Simulation summary

When CH2CH on CH3C/Rh(111) at a precoverage of 6.0 CH3C/nm² (supercell area of 1.01 nm²) is calculated with rev-vdW-DF2, the shortest C–Rh bond length between adsorbate and surface is 2.05 Å, the carbon–hydrogen bond length in the adsorbate is 1.10 Å and the r(C–C) within the adsorbate is 1.47 Å.